Within r2SCAN+rVV10, an adatom of S on free-standing monolayer h-BN is found to have a q at EF = E_VBM + Eg/2 of 0.00 e.
Within TASK on r2SCAN+rVV10 geometries, a shorted capacitor of tetragonal (P4mm) BaTiO3 (001) between O-ended RuO2(110) electrodes (11 cation planes thick, ending in TiO2, rutile RuO2 strained to fit the film, abrupt single-domain model) (remark: not checked against measurements; sensitive to spin) is found to have an out-of-plane E-field in the film (negative if depolarizing) of 0.0 MV/cm.
the aqueous conversion of [Sn(H2O)6]⁴⁺ (octahedral, singlet) to [Sn(H2O)7]⁴⁺ (capped trigonal prismatic, singlet) (balanced with H2O(l)) was studied in PBE0-D3(BJ)/SMD//B3LYP-D4 with no outer waters (remark: not checked against measurements), where its standard-state Gibbs free energy change (25 °C) equals 12.5 kJ/mol.
Within r²SCAN, the asymmetrical 57° grain boundary (6 1̄ 5̄ 9̄)/(2̄ 5 3̄ 1̄1) of hcp Ru is found to have an excess volume per area, ΔV/A of 0.29 Å and a nearest-neighbor Ru-Ru distance (shortest) of 2.35 Å.
Within LAK on r2SCAN geometries, an O atom (neighbours Zn at 1.90 Å (which has 3 O), In at 2.19 Å (5 O), Zn at 2.22 Å (5 O), In at 2.25 Å (6 O); 3.28 Å from the defect) at an O vacancy (charge +1; the missing O was bonded to 2 In, 1 Ga and 1 Zn; nearest metals Zn at 1.8 Å, In at 2.0 Å, Ga at 2.1 Å, In at 3.1 Å and Ga at 3.6 Å) in amorphous InGaZnO4 (cooled at 3 K/ps) (remark: not checked against measurements; a learned potential made the glass; it may ionize in a larger cell; this form is never the stable one in HSE06) is found to have a Fermi contact coupling A_iso of ¹⁷O of -39.0 MHz, a principal value of A(¹⁷O) with the smallest magnitude of -31.5 MHz, an intermediate-magnitude ¹⁷O A-tensor principal component of -31.6 MHz and a ¹⁷O hyperfine principal value (largest in magnitude) of -53.8 MHz.
Within ωB97M-V//ωB97X-D3(BJ), gaseous AlMeCl2 (name: dichloro(methyl)aluminium) is found to have an Al(3p) character of the attached electron's orbital at the anion's equilibrium geometry of 37 %, an Al(3s) character of the attached electron's orbital at the anion's equilibrium geometry of 29 %, a Cl(3p) character of the attached electron's orbital at the anion's equilibrium geometry of 13 %, a C(2p) character of the attached electron's orbital at the anion's equilibrium geometry of 5 %, a fraction of the relaxed anion's excess-electron orbital outside the occupied free-atom shells of 11 % and a root-mean-square radius of the excess electron's orbital at the optimized anion geometry of 2.1 Å.
Within r2SCAN+rVV10, a free-standing (001) film of 4 cation layers cut from θ (C2/m) Al2O3 (indexed on a 11.8 × 2.9 × 5.6 Å cell, bare) (remark: not checked against measurements; it may have no barrier to the lower form; only metastable) is found to have a surface stress fxx (x along the 2.90 Å cell edge, tensile > 0) of 5.77 N/m, a surface stress ⊥ 2.90 Å cell edge (+ tensile, − compressive) of 4.97 N/m and an absolute off-diagonal component of the surface stress tensor, with one axis along the 2.90 Å cell edge of 0.00 N/m.
NH₂ adsorbed on the Al/Sc-terminated Al₃Sc(111) surface was studied in rev-vdW-DF2, where its Bader charge on the adsorbate (net) equals -0.81 e, its ΔWF on adsorption, 1.16 nm² per adsorbate equals -0.30 eV and its highest adsorbate normal-mode frequency (harmonic approximation) equals 3401 cm^-1.
Within transition-state theory on rev-vdW-DF2//r2SCAN+rVV10, bis(cyclopentadienyl)cobalt adsorbed on a full inhibitor layer of acetylacetone (enol) (bound by Hacac → C5H7O2* + ½ H2; 2.7 per nm²) on clean Co(0001) (A = 1.47 nm² per cell) (remark: not checked against measurements; with estimated vibrations) is found to have an Arrhenius Ea for molecular desorption at 250 °C of 0.48 eV, a log10[k_des,mol (s⁻¹)] at 150 °C of 10.8, a log10[k_des,mol (s⁻¹)] at 250 °C of 11.9 and a log10[k_des,mol (s⁻¹)] at 350 °C of 12.6.
the gas-phase reaction MoO2Br2 + Si(NH2)(OSiH3)3 → MoO2(NHSi(OSiH3)3)Br + HBr (second reactant: a molecular model of an amino group on oxide; surface modeled: silicon oxynitride) was studied in ωB97M-V//ωB97X-D3(BJ) (remark: not checked against measurements), where its 298 K reaction enthalpy equals 23.7 kJ/mol, its molar Gibbs energy change on reaction at 100 °C and a pressure of 1 bar equals 44.6 kJ/mol, its molar Gibbs energy change on reaction at 200 °C and a pressure of 1 bar equals 50.6 kJ/mol, its molar Gibbs energy change on reaction at 300 °C and a pressure of 1 bar equals 56.6 kJ/mol and its molar Gibbs energy change on reaction at 400 °C and a pressure of 1 bar equals 62.6 kJ/mol.
Within r2SCAN+rVV10 on rescaled PBEsol geometries, the close-packed step with a triangular microfacet (type B) between (111) terraces of NiSi₂ (fluorite structure, unreconstructed, terrace ending in a whole Si-Ni-Si layer, one layer high, from the vicinal (110) surface with terraces 4.4 Å wide, second lowest-energy edge termination in PBEsol at midway chemical potentials, whose least coordinated atom is Ni with 4 neighbours, with 1 fewer Si atom per period than the crystal and its terraces would have) (remark: rough, as it depends on the slab's thickness; such dipoles came out smaller than the few measured ones) is found to have an electric dipole moment of one repeat length of step (positive for work function change ΔΦ < 0) of -0.034 D.
Within PBEsol (partly with r2SCAN force constants) + T-matrix and Boltzmann transport, Sn on As's site in cubic BAs (space group F-43m) (charge -1, no free-carrier scattering, 1e20 defects/cm³) (remark: the same calculation in r2SCAN missed its lab check on dopants that give free carriers) is found to have an average phonon-defect scattering rate at 1.5 THz of 0.14 ns⁻¹, an average phonon-defect scattering rate at 2 THz of 0.60 ns⁻¹, an average phonon-defect scattering rate at 3 THz of 9.5 ns⁻¹, an average phonon-defect scattering rate at 4 THz of 84 ns⁻¹, an average phonon-defect scattering rate at 6 THz of 35 ns⁻¹ and an average phonon-defect scattering rate at 8 THz of 25 ns⁻¹.
Within ωB97X-D3(BJ), gaseous GeHF (name: fluorogermylene) is found to have a germanium–hydrogen distance of 1.601 Å, a germanium–fluorine distance of 1.760 Å and a θ_F-Ge-H of 94 deg.
The reaction S-S + HF → S-F + H-S of one molecule with one S-S bond in non-crystalline GeS₂ (lowest identified by screening such bonds) was studied in rev-vdW-DF2 on r2SCAN+rVV10 geometries (remark: barely checked against measurements; a learned potential made the glass; probably about 0.2 eV too low, to judge by coupled cluster on molecules), where its TS energy (relative to the isolated molecule and bare glass) equals 1.69 eV.
dissociative electron ionisation of an isolated C₂F₅CH=CH₂ molecule into CF₃CFCHCH₂⁺, atomic fluorine and 2 outgoing electrons (parent molecule: 3,3,4,4,4-pentafluoro-1-butene) was studied in r2SCAN-D4//ωB97X-D3(BJ), where its thermodynamic threshold energy at 0 K equals 12.76 eV.
Within HSE06-D3(BJ) on r2SCAN+rVV10 geometries, a bilayer of α-In2Se3-type In2S3 (fourfold side down) midway between AbBcA BcCaB and AbBcA CaAbC stacking (stacking sequence read from the bottom up, capital letters denote anions) (remark: not checked against measurements; a layer's own planes slip at some shifts, so it may keep its form only by symmetry) is found to have an electrostatic potential step Δφ across the slab (vacuum above minus below) of -3376.6 mV.
Within scalar-relativistic r2SCAN, the Ca + Ca system (two neutral atoms in free space) (most stable electronic state found within the spin-unrestricted approach) is found to have a number of spin-up minus spin-down electrons with the atoms 2 Å apart of 2, a number of spin-up minus spin-down electrons with the atoms 2.2 Å apart of 2, a number of spin-up minus spin-down electrons with the atoms 2.4 Å apart of 2, a number of spin-up minus spin-down electrons with the atoms 2.6 Å apart of 2, a number of spin-up minus spin-down electrons with the atoms 3.5 Å apart of 0.00 and a number of spin-up minus spin-down electrons with the atoms 3.75 Å apart of 0.00.
SiGe (F-43m) with N on 3.7% of the Si sites (8.7×10²⁰ cm⁻³) (ordered alloy, periodic array of neutral dopants, at the undoped r2SCAN lattice, site symmetry -43m) was studied in r²SCAN (remark: not checked against measurements), where its mean nearest-neighbour distance of nitrogen equals 2.158 Å, its deviation of the nitrogen position from the ideal site equals 0.00 Å and its mean undoped-host bond length at the substitution site equals 2.402 Å.
Within PBEsol on r2SCAN geometries, vacancy-mediated migration of Ru in Mo (space group Im3̄m) (substitutional on the Mo site, paired with V_Mo) (remark: not checked against measurements) is found to have a barrier to long-range 3D migration of 1.14 eV, a highest transition-state energy among the impurity hops, referenced to the ground-state impurity–vacancy complex of 1.00 eV and a solute–vacancy binding energy (positive = attractive) of 0.39 eV.
Within rev-vdW-DF2//r2SCAN+rVV10, the removal of one surface atom as CuF(g) on Cu(110) + 8.4 F/nm² (adsorbed on the bare surface) (surface area of 0.72 nm² per cell) (remark: not checked against measurements; an upper bound) is found to have a removal energy at the easiest site found, with any ligands taken from the surface of 3.30 eV.
the OH⁺ + Re(OH)₃ + 2e⁻ fragmentation channel of gas-phase Re(OH)₄ under electron impact was studied in r2SCAN-D4//ωB97X-D3(BJ) (remark: not checked against measurements), where its thermodynamic threshold energy at 0 K equals 16.43 eV.
Within r2SCAN with semicore states, an O atom (bonded to 1 In and 2 Ga at 1.83 to 2.06 Å) in amorphous In-Ga-Zn oxide (In:Ga:Zn = 1:2:1) (defect-free, quenched sample 1) (remark: such values missed their lab check; a learned potential made the glass) is found to have an electric quadrupole coupling constant C_Q of the O-17 nucleus of 5.76 MHz.
Mo(C6H6)2 adsorbed on dried amorphous SiO2, with strained, exposed Si and 1.4 free OH per nm² (coverage 0.69 per nm², intact) was studied in r2SCAN+rVV10 (remark: one small patch, and a learned potential made the glass; the surface is metastable, as it has a lower form), where its shortest Mo-Si bond length between adsorbate and surface equals 2.96 Å, its largest Δd(Mo-C) on adsorption equals 0.095 Å and its largest adsorption-induced change in C-C bond length equals -0.015 Å.
A vacancy–Zn defect pair (v_In–Zn_In) in bixbyite In₂O₃ (charge -1, spin 1/2, on the In site with 6 O at a mean 2.18 Å and the In site with 6 O at a mean 2.19 Å, about C1 symmetry, nucleus: O with 1 O at 1.31 Å and 1 In at 2.47 Å, with the most spin) was studied in PBEsol on HSE06 geometries, where its isotropic ¹⁷O hyperfine constant A_iso equals -24.5 MHz, its anisotropic ¹⁷O hyperfine coupling constant b (A∥ = a + 2b) equals -84.3 MHz, its eQV_zz/h at the ¹⁷O nucleus equals 14.1 MHz and its Voronoi spin population of the atom equals 0.505 electrons.